We ran DFT (r2SCAN) on PbSb2O6-type calcium metaantimonate (space group P-31m) and found that its optical dielectric constant is 3.36, its minimum optical phonon frequency at q = 0 is 142 1/cm and its maximum zone-center phonon frequency with LO-TO splitting is 707 1/cm.
We ran DFT (r2SCAN) on Li2CuSn2 (space group I41/amd) and found that its flat-surface absorptance averaged over the solar spectrum is 43 %, its −ε1/ε2 at 300 nm is 0.46, its 300 nm reflectivity is 59 % and its luminous transmittance in daylight (10 nm film) is 43 %.